Simulation summary

Task: estimate the ωB97M-V/SMD//B3LYP-D4 result for H3PO4-mediated In–O bond scission in [In(OH)3–OSi(OH)3]⁻ (In silicate cluster model) in water (microsolvated by 3 extra waters, 1 mol/L etchant, metal binds the entering ligand first) (remark: this method missed its lab check; a structure keeps a stray imaginary mode; includes the metal's uptake of water; the metal may hold too few waters; forms with a further bridge, which can be much lower, were left out).
Answer: Eel(INT1, bond intact, new non-water group on the metal) − Eel(separated reactants) -163.9 kJ mol⁻¹